DFT results

[harmonic transition-state theory on optB88-vdW//rev-vdW-DF2] Ti(N(CH3)2)3* → Ti(N(CH3)2)2* + N(CH3)2* step on a Ti5Si3(0001) slab with Si/Ti termination (remark: the same calculation in rev-vdW-DF2 missed its lab check on barriers; the program warned about an electronic state): log10(k_f/s⁻¹) at 200 °C = 9.6, log10(k_f/s⁻¹) at 300 °C = 10.3, log10(k_f/s⁻¹) at 400 °C = 10.8, log10 k_b (s⁻¹ per site, unit coverages) at 300 °C = 7.5
[harmonic transition-state theory on rev-vdW-DF2] HCO* → CO* + H* on Ir(100) (remark: this method missed its lab check on barriers; the saddle is mainly another motion than the bond's breaking): log10(k_f/s⁻¹) at 200 °C = 7.1, log10(k_f/s⁻¹) at 300 °C = 8.4, log10(k_f/s⁻¹) at 400 °C = 9.3, log10 k_b (s⁻¹ per site, unit coverages) at 300 °C = -1.7
[harmonic transition-state theory on optB88-vdW//rev-vdW-DF2] oxygen-assisted abstraction Rh(CH2CHCH2)(CO)2* + O* → Rh(CH2CHCH)(CO)2* + OH* on Rh(111) precovered with 7.9 O per nm², 1.01 nm² cell (remark: the same calculation in rev-vdW-DF2 missed its lab check on clean surfaces' barriers; the layer rearranges into a higher form than its reference, and a lower one may exist; the search may have missed a lower arrangement of the layer; may be too fast, as any rise to the separated fragments isn't counted): log10(k_f/s⁻¹) at 200 °C, per site at unit coverages = -3.4, log10(k_f/s⁻¹) at 300 °C, per site at unit coverages = -0.5, log10(k_f/s⁻¹) at 400 °C, per site at unit coverages = 1.5
[harmonic transition-state theory on RPBE//rev-vdW-DF2] the reaction Al(CH3CH(CH2)CH3)(N(CH3)2)* → Al(CH3CH(CH2)CH3)* + N(CH3)2* on Al-terminated D023-ZrAl3(110): log10(k_f/s⁻¹) at 200 °C = 7.4, log10(k_f/s⁻¹) at 300 °C = 8.5, log10(k_f/s⁻¹) at 400 °C = 9.2, log10 k_b (s⁻¹ per site, unit coverages) at 300 °C = 6.3
[harmonic transition-state theory on rev-vdW-DF2] reaction Hf(N(CH3)2)(NH2)(Cp)* → Hf(HN(CH3)2)Cp(NH)* on Hf/N-terminated HfN(100) (remark: this method missed its lab check on barriers): log10(k_f/s⁻¹) at 200 °C = -7.3, log10(k_f/s⁻¹) at 300 °C = -3.7, log10(k_f/s⁻¹) at 400 °C = -1.1, log10 of the reverse rate coefficient in s⁻¹ at 300 °C = 7.7
[harmonic transition-state theory on rev-vdW-DF2] the reaction TiCpCl3* → TiCpCl2* + Cl* on Al-terminated γ-TiAl(110) precovered with 5.8 C2H5 per nm², 1.37 nm² cell (remark: this method missed its lab check on clean surfaces' barriers; the surface itself rearranges; the layer rearranges into a higher form than its reference, and a lower one may exist; may include a further rebuilding of the surface; a lower path, on which other bonds change too, may exist; may be too fast, as any rise to the separated fragments isn't counted): log10(k_f/s⁻¹) at 200 °C = -5.1, log10(k_f/s⁻¹) at 300 °C = -1.9, log10(k_f/s⁻¹) at 400 °C = 0.3, log10 of the reactive sticking coefficient at 300 °C, neglecting site blocking by the layer = -14.5
[harmonic transition-state theory on r2SCAN+rVV10//rev-vdW-DF2] conversion of surface-bound MoF6 and BH2 into surface-bound MoF5 and BH2F on Mo(111) (remark: the same calculation in rev-vdW-DF2 missed its lab check on barriers; the path may rise further; only an estimate, as no saddle converged): log10(k_f/s⁻¹) at 200 °C, per site at unit coverages = 11.8, log10(k_f/s⁻¹) at 300 °C, per site at unit coverages = 11.7, log10(k_f/s⁻¹) at 400 °C, per site at unit coverages = 11.7, log10 k_b (s⁻¹ per site, unit coverages) at 300 °C = -1.1
[harmonic transition-state theory on r2SCAN+rVV10//rev-vdW-DF2] the reaction Co(iPr-amd)2* → Co(iPr-amd)* + iPr-amd* on Si-terminated CoSi2(111) precovered with 5.4 Cl per nm², 1.49 nm² cell, iPr-amd: N,N'-diisopropylacetamidinate (remark: the same calculation in rev-vdW-DF2 missed its lab check on clean surfaces' barriers; includes a transfer of charge that depends on the cell, and is probably overstated; a lower path may have been missed; may be too fast, as any rise to the separated fragments isn't counted; may be bound too weakly, as this method favours another spin): log10(k_f/s⁻¹) at 200 °C = -14.5, log10(k_f/s⁻¹) at 300 °C = -10.1, log10(k_f/s⁻¹) at 400 °C = -6.9